First-principles data

## fluorinated (-111)-oriented slab of monoclinic HfO2 with 18.3 × 10¹⁴ fluorine atoms per cm², reaction HfH4* → Hf vacancy + HfH4(g) at a top Hf atom (originally bonded to 6 F; already out on the surface, 6.3 Å from its lattice site), for a reconstructed variant of the surface, lateral cell area 1.31 nm²
r2SCAN+rVV10 results
remark: not checked against measurements; the last uptake includes an O atom's return to its site; the surface has many rebuilt forms, and lower ones may exist; the surface is metastable, as it has a lower form
desorption energy (E_des) of the etch product: 4.05 eV

## α-AlF3(01-12) plus one AlF3 unit, reaction Al(CF3COO)* + 2 F* → AlF2(CF3COO)(g) at the added Al atom (originally bonded to 5 F), 1.92 nm^2 surface supercell
rev-vdW-DF2//r2SCAN+rVV10 results
remark: not checked against measurements; a state may be metastable
desorption energy (E_des) of the etch product: 2.84 eV